HSE06 predicts that Ni on P's site in free-standing monolayer phosphorene (remark: such sites, shapes and spins missed their lab check) has a distance from the Ni atom to its nearest neighbour, P (charge -1) of 2.25 Å and a Bader charge of the Ni atom (charge -1) of 0.45 e.